DFT results

[r²SCAN] Ba2IrO4 (P4/mmm): net spin moment = 0.0 Bohr magnetons per atom